{"compound": "bare Pt(111)", "system": "reaction Ti(NMe2)4 → Ti(NMe2)3* + NMe2* (dissociative adsorption), 1.07 nm² cell", "method": "r²SCAN+rVV10", "remark": "its electronic state is in doubt; other bonds change too; the saddle covers only a later part of the step", "d(Ti–N) at the TS (bond cleaved) [Å]": 2.71, "lower bound on the imaginary mode frequency at the first-order saddle point [cm⁻¹]": 48}